Computed values

When Br in an interstitial position in cubic OsAl (Pm$\bar{3}$m, #221) (energetically preferred site, Br with 2 Al and 4 Os neighbors) is calculated with DFT (r2SCAN), the energy quantum of the softest of the three localised bromine vibrations with the host held fixed is 33 meV, the energy quantum of the second-highest of the three localised bromine vibrations with the host held fixed is 33 meV and the highest Br vibrational frequency ħω in the rigid-lattice approximation is 35 meV.